Q: What does r2SCAN+rVV10 give for a wurtzite-phase AlN(0001) capacitor with SrO-terminated SrMoO₃(001) top and bottom electrodes shorted together (8 cation planes thick, cubic perovskite SrMoO3 strained to fit the film, single domain) (remark: the same calculation in HSE06 missed its lab check; an electrode reconstructed; an interface reacted; sensitive to spin)?
A: The n-type SBH (polarization away from the interface) is 4.11 eV, the electron barrier Φe at the interface with positive bound polarization charge is 0.57 eV, the hole barrier Φh at the interface with negative bound polarization charge is 0.69 eV and the Schottky barrier for holes ΦBp (P toward the contact) is 4.24 eV.

Task: estimate the RPBE on r2SCAN+rVV10 geometries result for a metal–ferroelectric–metal stack (P4mm BaTiO₃ (001) film, RuAl (001) electrodes with Ru termination, short-circuited) (17 cation planes thick, ending in BaO, CsCl-type RuAl strained to fit the film, abrupt single-domain model) (remark: the same calculation in HSE06 missed its lab check; the electrode is strained by up to 5.9%; carriers spilled into the film in r2SCAN+rVV10, so barriers and fields reflect a pinned band edge, not the interface).
Answer: n-type SBH (polarization away from the interface) 0.01 eV, electron barrier Φe at the interface with positive bound polarization charge -0.19 eV, hole barrier Φh at the interface with negative bound polarization charge 1.90 eV and Schottky barrier for holes ΦBp (P toward the contact) 2.09 eV

Task: estimate the LDA on r2SCAN+rVV10 geometries result for a shorted capacitor of wurtzite AlN (0001) between Pd(111) electrodes (8 cation planes thick, fcc Pd strained to fit the film, abrupt single-domain model) (remark: the same calculation in HSE06 missed its lab check).
Answer: n-type SBH (polarization away from the interface) 3.21 eV, electron barrier Φe at the interface with positive bound polarization charge 2.83 eV, hole barrier Φh at the interface with negative bound polarization charge 1.10 eV and Schottky barrier for holes ΦBp (P toward the contact) 1.48 eV

Task: estimate the PBEsol on r2SCAN+rVV10 geometries result for a wurtzite AlN(0001) capacitor with short-circuited W(111) electrodes (8 cation planes thick, bcc W strained to fit the film, abrupt single-domain model) (remark: the same calculation in HSE06 missed its lab check).
Answer: n-type SBH (polarization away from the interface) 2.28 eV, electron barrier Φe at the interface with positive bound polarization charge 2.09 eV, hole barrier Φh at the interface with negative bound polarization charge 1.93 eV and Schottky barrier for holes ΦBp (P toward the contact) 2.12 eV

Task: estimate the RPBE on r2SCAN+rVV10 geometries result for a shorted capacitor of wurtzite Al0.67Sc0.33N (0001) between V-ended VN(111) electrodes (8 cation planes thick, ordered alloy with zigzag chains of the rarer cation, rock-salt VN strained to fit the film, abrupt single-domain model) (remark: the same calculation in HSE06 missed its lab check; an electrode reconstructed).
Answer: n-type SBH (polarization away from the interface) 0.67 eV, electron barrier Φe at the interface with positive bound polarization charge 1.40 eV, hole barrier Φh at the interface with negative bound polarization charge 2.31 eV and Schottky barrier for holes ΦBp (P toward the contact) 1.58 eV

Task: estimate the PBEsol on r2SCAN+rVV10 geometries result for a short-circuited thin-film capacitor of (001)-oriented P4mm PbTiO₃ contacted by the MoO₂ planes of two SrMoO₃(001) electrodes (17 cation planes thick, ending in PbO, cubic perovskite SrMoO3 strained to fit the film, abrupt single-domain model) (remark: the same calculation in HSE06 missed its lab check; sensitive to the k-mesh; carriers spilled into the film in r2SCAN+rVV10, so barriers and fields reflect a pinned band edge, not the interface).
Answer: n-type SBH (polarization away from the interface) 0.24 eV, electron barrier Φe at the interface with positive bound polarization charge -0.59 eV, hole barrier Φh at the interface with negative bound polarization charge 1.40 eV and Schottky barrier for holes ΦBp (P toward the contact) 2.24 eV

Task: estimate the r2SCAN+rVV10 result for a zero-bias MIM junction of FE Hf₀.₅Zr₀.₅O₂(001) (Pca2_1) with Mo(110) on both sides (8 cation planes thick, ordered alloy, bcc Mo strained to fit the film, abrupt single-domain model, polarization counted from cubic fluorite, with Ti in place of all the outermost cations at its top interface, polarized away from the top interface) (remark: the same calculation in HSE06 missed its lab check).
Answer: n-type SBH (polarization away from the interface) 1.27 eV, electron barrier Φe at the interface with positive bound polarization charge 1.50 eV, hole barrier Φh at the interface with negative bound polarization charge 3.34 eV and Schottky barrier for holes ΦBp (P toward the contact) 3.11 eV

Q: What does PBEsol on r2SCAN+rVV10 geometries give for a shorted capacitor of polar (Pca21) HfO2 (001) between Ti(0001) electrodes (8 cation planes thick, hcp Ti strained to fit the film, abrupt single-domain model, polarization counted from cubic fluorite) (remark: the same calculation in HSE06 missed its lab check)?
A: The n-type SBH (polarization away from the interface) is 0.96 eV, the electron barrier Φe at the interface with positive bound polarization charge is 0.72 eV, the hole barrier Φh at the interface with negative bound polarization charge is 3.41 eV and the Schottky barrier for holes ΦBp (P toward the contact) is 3.65 eV.

Q: What does HSE06 band edges on the r2SCAN+rVV10 line-up give for a wurtzite GaN(0001) thin film sandwiched between NiAl(110) electrodes under short-circuit conditions (8 cation planes thick, CsCl-type NiAl strained to fit the film, abrupt single-domain model) (remark: this method missed its lab check; a band edge is near the Fermi level in r2SCAN+rVV10, so carriers may spill into the film; in GaN, electron barriers came out too high and hole barriers too low)?
A: The n-type SBH (polarization away from the interface) is 0.67 eV, the electron barrier Φe at the interface with positive bound polarization charge is 1.52 eV, the hole barrier Φh at the interface with negative bound polarization charge is 2.58 eV and the Schottky barrier for holes ΦBp (P toward the contact) is 1.73 eV.

Q: What does spin-polarized r2SCAN+rVV10 on geometries relaxed without spin give for a polar Pca2_1 ZrO₂(001) slab between two RuAl(110) electrodes held at the same potential (8 cation planes thick, CsCl-type RuAl strained to fit the film, abrupt single-domain model, polarization counted from cubic fluorite) (remark: the same calculation in HSE06 missed its lab check)?
A: The n-type SBH (polarization away from the interface) is 1.59 eV, the electron barrier Φe at the interface with positive bound polarization charge is 1.78 eV, the hole barrier Φh at the interface with negative bound polarization charge is 2.82 eV and the Schottky barrier for holes ΦBp (P toward the contact) is 2.63 eV.

Task: estimate the RPBE on r2SCAN+rVV10 geometries result for tetragonal (P4mm) PbTiO₃(001) sandwiched between short-circuited Pt(001) electrodes (17 cation planes thick, ending in PbO, at -3% biaxial strain, fcc Pt strained to fit the film, abrupt single-domain model) (remark: the same calculation in HSE06 missed its lab check).
Answer: n-type SBH (polarization away from the interface) 1.51 eV, electron barrier Φe at the interface with positive bound polarization charge 0.75 eV, hole barrier Φh at the interface with negative bound polarization charge 0.31 eV and Schottky barrier for holes ΦBp (P toward the contact) 1.07 eV

Q: What does PBEsol with a finer k-mesh on r2SCAN+rVV10 geometries give for a shorted capacitor of tetragonal (P4mm) PbTiO3 (001) between SrO-ended SrRuO3(001) electrodes (17 cation planes thick, ending in TiO2, cubic perovskite SrRuO3 strained to fit the film, abrupt single-domain model, with Sn in place of all the outermost cations at its top interface, polarized toward the top interface) (remark: the same calculation in HSE06 missed its lab check; sensitive to spin; a band edge is near the Fermi level in r2SCAN+rVV10, so carriers may spill into the film)?
A: The n-type SBH (polarization away from the interface) is 1.00 eV, the electron barrier Φe at the interface with positive bound polarization charge is -0.11 eV, the hole barrier Φh at the interface with negative bound polarization charge is 0.55 eV and the Schottky barrier for holes ΦBp (P toward the contact) is 1.66 eV.

Q: What does RPBE on r2SCAN+rVV10 geometries give for a polar Pca2_1 Hf₀.₅Zr₀.₅O₂(001) slab between two VN(110) electrodes held at the same potential (8 cation planes thick, ordered alloy, rock-salt VN strained to fit the film, single domain, polarization counted from cubic fluorite) (remark: the same calculation in HSE06 missed its lab check; the electrode is strained by up to 6.4%; an electrode reconstructed; an interface reacted)?
A: The n-type SBH (polarization away from the interface) is 1.73 eV, the electron barrier Φe at the interface with positive bound polarization charge is 1.45 eV, the hole barrier Φh at the interface with negative bound polarization charge is 2.44 eV and the Schottky barrier for holes ΦBp (P toward the contact) is 2.72 eV.

Q: What does LDA on r2SCAN+rVV10 geometries give for a wurtzite AlN(0001) capacitor with short-circuited Pt(111) electrodes (16 cation planes thick, fcc Pt strained to fit the film, abrupt single-domain model) (remark: the same calculation in HSE06 missed its lab check; an electrode reconstructed)?
A: The n-type SBH (polarization away from the interface) is 3.09 eV, the electron barrier Φe at the interface with positive bound polarization charge is 3.04 eV, the hole barrier Φh at the interface with negative bound polarization charge is 1.23 eV and the Schottky barrier for holes ΦBp (P toward the contact) is 1.28 eV.

Q: What does r2SCAN+rVV10 give for a hexagonal wurtzite AlN(0001) slab between the Si-terminated (111) surfaces of two NiSi₂ electrodes shorted together (8 cation planes thick, fluorite-type NiSi2 strained to fit the film, abrupt single-domain model) (remark: the same calculation in HSE06 missed its lab check; the electrode is strained by up to 5.8%; an electrode reconstructed)?
A: The n-type SBH (polarization away from the interface) is 1.84 eV, the electron barrier Φe at the interface with positive bound polarization charge is 2.86 eV, the hole barrier Φh at the interface with negative bound polarization charge is 3.11 eV and the Schottky barrier for holes ΦBp (P toward the contact) is 2.09 eV.

Task: estimate the PBEsol in Quantum ESPRESSO on r2SCAN+rVV10 geometries result for a zero-bias MIM junction of FE HfO₂(001) (Pca2_1) with Pt(111) on both sides (8 cation planes thick, fcc Pt strained to fit the film, abrupt single-domain model, polarization counted from cubic fluorite) (remark: the same calculation in HSE06 missed its lab check; the electrode is strained by up to 6.2%; an electrode reconstructed).
Answer: n-type SBH (polarization away from the interface) 2.77 eV, electron barrier Φe at the interface with positive bound polarization charge 3.02 eV, hole barrier Φh at the interface with negative bound polarization charge 1.66 eV and Schottky barrier for holes ΦBp (P toward the contact) 1.41 eV

Task: estimate the TASK on r2SCAN+rVV10 geometries result for polar o-Hf₀.₅Zr₀.₅O₂(001) (space group Pca2_1) between TaN(001) electrodes in short circuit (8 cation planes thick, ordered alloy, rock-salt TaN strained to fit the film, abrupt single-domain model, polarization counted from cubic fluorite) (remark: the same calculation in HSE06 missed its lab check; the electrode is strained by up to 6.9%).
Answer: n-type SBH (polarization away from the interface) 1.64 eV, electron barrier Φe at the interface with positive bound polarization charge 1.19 eV, hole barrier Φh at the interface with negative bound polarization charge 3.69 eV and Schottky barrier for holes ΦBp (P toward the contact) 4.14 eV

Task: estimate the LDA on r2SCAN+rVV10 geometries result for a shorted capacitor of wurtzite Al0.75Sc0.25N (0001) between B-ended ZrB2(0001) electrodes (8 cation planes thick, ordered alloy with zigzag chains of the rarer cation, AlB2-type ZrB2 strained to fit the film, abrupt single-domain model) (remark: the same calculation in HSE06 missed its lab check).
Answer: n-type SBH (polarization away from the interface) 1.40 eV, electron barrier Φe at the interface with positive bound polarization charge 2.48 eV, hole barrier Φh at the interface with negative bound polarization charge 2.30 eV and Schottky barrier for holes ΦBp (P toward the contact) 1.22 eV

Task: estimate the PBEsol with a finer k-mesh on r2SCAN+rVV10 geometries result for a short-circuited Re(0001)/wurtzite GaN(0001)/Re(0001) capacitor (8 cation planes thick, hcp Re strained to fit the film, abrupt single-domain model) (remark: the same calculation in HSE06 missed its lab check; a band edge may be pinned at the Fermi level; in GaN, electron barriers came out too high and hole barriers too low).
Answer: n-type SBH (polarization away from the interface) 0.14 eV, electron barrier Φe at the interface with positive bound polarization charge 0.97 eV, hole barrier Φh at the interface with negative bound polarization charge 1.75 eV and Schottky barrier for holes ΦBp (P toward the contact) 0.92 eV

Q: What does PBEsol on r2SCAN+rVV10 geometries give for the short-circuited CoSi₂/o-Hf₀.₅Zr₀.₅O₂/CoSi₂ heterostructure (polar Pca2_1 phase, Si-terminated electrodes, all layers (001)-oriented) (8 cation planes thick, ordered alloy, fluorite-type CoSi2 strained to fit the film, abrupt single-domain model, polarization counted from cubic fluorite, with 1 O removed for each outermost cation at its top interface, polarized away from the top interface) (remark: the same calculation in HSE06 missed its lab check; the electrode is strained by up to 5.1%)?
A: The n-type SBH (polarization away from the interface) is 1.30 eV, the electron barrier Φe at the interface with positive bound polarization charge is 1.31 eV, the hole barrier Φh at the interface with negative bound polarization charge is 2.74 eV and the Schottky barrier for holes ΦBp (P toward the contact) is 2.73 eV.

Task: estimate the LDA on r2SCAN+rVV10 geometries result for a wurtzite AlN(0001) capacitor with short-circuited Cr(110) electrodes (8 cation planes thick, bcc Cr strained to fit the film, abrupt single-domain model) (remark: the same calculation in HSE06 missed its lab check).
Answer: n-type SBH (polarization away from the interface) 1.84 eV, electron barrier Φe at the interface with positive bound polarization charge 2.55 eV, hole barrier Φh at the interface with negative bound polarization charge 2.50 eV and Schottky barrier for holes ΦBp (P toward the contact) 1.80 eV

Q: What does RPBE on r2SCAN+rVV10 geometries give for a shorted capacitor of polar (Pca21) Hf0.5Zr0.5O2 (111) between Ru(0001) electrodes (6 cation planes thick, ordered alloy, hcp Ru strained to fit the film, abrupt single-domain model, polarization counted from cubic fluorite, with 1/2 O added for each outermost cation at its top interface, polarized away from the top interface) (remark: the same calculation in HSE06 missed its lab check)?
A: The n-type SBH (polarization away from the interface) is 2.07 eV, the electron barrier Φe at the interface with positive bound polarization charge is 1.84 eV, the hole barrier Φh at the interface with negative bound polarization charge is 2.05 eV and the Schottky barrier for holes ΦBp (P toward the contact) is 2.28 eV.

Task: estimate the PBEsol on r2SCAN+rVV10 geometries result for a shorted capacitor of polar (Pca21) Hf0.5Zr0.5O2 (001) between W(110) electrodes (8 cation planes thick, ordered alloy, bcc W strained to fit the film, abrupt single-domain model, polarization counted from cubic fluorite, with La in place of all the outermost cations and 1/2 O removed for each outermost cation at its top interface, polarized toward the top interface) (remark: the same calculation in HSE06 missed its lab check).
Answer: n-type SBH (polarization away from the interface) 1.25 eV, electron barrier Φe at the interface with positive bound polarization charge 1.34 eV, hole barrier Φh at the interface with negative bound polarization charge 2.77 eV and Schottky barrier for holes ΦBp (P toward the contact) 2.69 eV

Q: What does TASK on r2SCAN+rVV10 geometries give for a hexagonal wurtzite Al₀.₆₇Sc₀.₃₃N(0001) slab between the Ti-terminated (111) surfaces of two TiN electrodes shorted together (8 cation planes thick, ordered alloy with zigzag chains of the rarer cation, at -1% biaxial strain, rock-salt TiN strained to fit the film, abrupt single-domain model) (remark: the same calculation in HSE06 missed its lab check; the electrode is strained by up to 6.5%)?
A: The n-type SBH (polarization away from the interface) is 1.10 eV, the electron barrier Φe at the interface with positive bound polarization charge is 2.29 eV, the hole barrier Φh at the interface with negative bound polarization charge is 3.08 eV and the Schottky barrier for holes ΦBp (P toward the contact) is 1.89 eV.

Task: estimate the PBEsol on r2SCAN+rVV10 geometries result for a hexagonal wurtzite Zn₀.₆₇Mg₀.₃₃O(0001) slab between the N-terminated (111) surfaces of two NbN electrodes shorted together (8 cation planes thick, ordered alloy with zigzag chains of the rarer cation, rock-salt NbN strained to fit the film, abrupt single-domain model) (remark: the same calculation in HSE06 missed its lab check; an electrode reconstructed; a band edge is near the Fermi level in r2SCAN+rVV10, so carriers may spill into the film).
Answer: n-type SBH (polarization away from the interface) -0.18 eV, electron barrier Φe at the interface with positive bound polarization charge -0.01 eV, hole barrier Φh at the interface with negative bound polarization charge 1.80 eV and Schottky barrier for holes ΦBp (P toward the contact) 1.64 eV

Q: What does PBEsol on r2SCAN+rVV10 geometries give for a zero-bias MIM junction of FE ZrO₂(001) (Pca2_1) with Re(0001) on both sides (8 cation planes thick, hcp Re strained to fit the film, abrupt single-domain model, polarization counted from cubic fluorite) (remark: the same calculation in HSE06 missed its lab check; the electrode is strained by up to 6.0%)?
A: The n-type SBH (polarization away from the interface) is 1.29 eV, the electron barrier Φe at the interface with positive bound polarization charge is 1.82 eV, the hole barrier Φh at the interface with negative bound polarization charge is 2.58 eV and the Schottky barrier for holes ΦBp (P toward the contact) is 2.06 eV.

Task: estimate the LDA on r2SCAN+rVV10 geometries result for a shorted capacitor of polar (Pca21) Hf0.5Zr0.5O2 (001) between Ti-ended TiN(111) electrodes (8 cation planes thick, ordered alloy, rock-salt TiN strained to fit the film, abrupt single-domain model, polarization counted from cubic fluorite, with 1/6 O added for each outermost cation at its top interface, polarized toward the top interface) (remark: the same calculation in HSE06 missed its lab check; sensitive to spin).
Answer: n-type SBH (polarization away from the interface) 0.69 eV, electron barrier Φe at the interface with positive bound polarization charge 0.72 eV, hole barrier Φh at the interface with negative bound polarization charge 3.29 eV and Schottky barrier for holes ΦBp (P toward the contact) 3.26 eV

Task: estimate the PBEsol on r2SCAN+rVV10 geometries result for a wurtzite GaN(0001) capacitor with short-circuited Rh(111) electrodes (8 cation planes thick, fcc Rh strained to fit the film, abrupt single-domain model) (remark: the same calculation in HSE06 missed its lab check; in GaN, electron barriers came out too high and hole barriers too low).
Answer: n-type SBH (polarization away from the interface) 0.98 eV, electron barrier Φe at the interface with positive bound polarization charge 1.15 eV, hole barrier Φh at the interface with negative bound polarization charge 0.93 eV and Schottky barrier for holes ΦBp (P toward the contact) 0.76 eV

Task: estimate the TASK on r2SCAN+rVV10 geometries result for a wurtzite-phase Al₀.₆₇Sc₀.₃₃N(0001) capacitor with RuO₂-terminated SrRuO₃(001) top and bottom electrodes shorted together (8 cation planes thick, ordered alloy with zigzag chains of the rarer cation, cubic perovskite SrRuO3 strained to fit the film, single domain) (remark: the same calculation in HSE06 missed its lab check; the electrode is strained by up to 6.2%; an electrode reconstructed; an interface reacted; a band edge is near the Fermi level in r2SCAN+rVV10, so carriers may spill into the film).
Answer: n-type SBH (polarization away from the interface) 3.40 eV, electron barrier Φe at the interface with positive bound polarization charge 1.91 eV, hole barrier Φh at the interface with negative bound polarization charge 0.08 eV and Schottky barrier for holes ΦBp (P toward the contact) 1.57 eV

Task: estimate the TASK on r2SCAN+rVV10 geometries result for a shorted capacitor of polar (Pca21) Hf0.5Zr0.5O2 (001) between Rh(001) electrodes (8 cation planes thick, ordered alloy, fcc Rh strained to fit the film, abrupt single-domain model, polarization counted from cubic fluorite) (remark: the same calculation in HSE06 missed its lab check; the electrode is strained by up to 6.2%; an electrode reconstructed).
Answer: n-type SBH (polarization away from the interface) 2.65 eV, electron barrier Φe at the interface with positive bound polarization charge 3.09 eV, hole barrier Φh at the interface with negative bound polarization charge 2.69 eV and Schottky barrier for holes ΦBp (P toward the contact) 2.25 eV

Q: What does PBEsol with a finer k-mesh on r2SCAN+rVV10 geometries give for a shorted capacitor of wurtzite GaN (0001) between N-ended WN(0001) electrodes (8 cation planes thick, NiAs-type WN strained to fit the film, abrupt single-domain model) (remark: the same calculation in HSE06 missed its lab check; an electrode reconstructed; in GaN, electron barriers came out too high and hole barriers too low)?
A: The n-type SBH (polarization away from the interface) is 1.23 eV, the electron barrier Φe at the interface with positive bound polarization charge is 1.32 eV, the hole barrier Φh at the interface with negative bound polarization charge is 0.69 eV and the Schottky barrier for holes ΦBp (P toward the contact) is 0.60 eV.

Task: estimate the RPBE on r2SCAN+rVV10 geometries result for a shorted capacitor of polar (Pca21) Hf0.5Zr0.5O2 (001) between Ti-ended TiC(111) electrodes (8 cation planes thick, ordered alloy, rock-salt TiC strained to fit the film, abrupt single-domain model, polarization counted from cubic fluorite) (remark: the same calculation in HSE06 missed its lab check; the film became distorted at an interface).
Answer: n-type SBH (polarization away from the interface) 0.64 eV, electron barrier Φe at the interface with positive bound polarization charge 0.42 eV, hole barrier Φh at the interface with negative bound polarization charge 3.49 eV and Schottky barrier for holes ΦBp (P toward the contact) 3.71 eV